{"formula": "borophosphosilicate glass (Si28B6P4O75, B:P:Si = 3:2:14)", "case": "reaction P-O + NH3 → P-NH2 + H-O of one molecule with one P-O bond, at one 1.56 Å bond picked for a low transition state, with the attacked P bonded to 4 O, and the leaving O to 1 B and 1 P at an angle of 110° to the bond, with the molecule beside it, before it reacts", "xc": "r2SCAN+rVV10", "remark": "the glass is a bond-switching model; other bonds change too", "distance from the attacked P to the leaving O [Å]": 1.56, "distance from the attacked P to the molecule's N [Å]": 1.99, "distance from the molecule's N to the transferred H [Å]": 1.02, "distance from the leaving O to the transferred H [Å]": 2.40}
{"formula": "P-doped silica glass (PSG, atomic P/Si = 1/8, Si32P4O74 supercell)", "case": "reaction P-O + H2 → P-H + H-O of one molecule with one P-O bond, precursor state, intact molecule beside a representative 1.59 Å bond in a 133° P–O–P bridge, target P bound to 4 O, departing O to 2 P", "xc": "r2SCAN+rVV10", "remark": "the glass is a bond-switching model", "distance from the attacked P to the leaving O [Å]": 1.59, "distance from the attacked P to the molecule's attacking H [Å]": 3.77, "distance from the molecule's attacking H to the transferred H [Å]": 0.75, "distance from the leaving O to the transferred H [Å]": 2.92}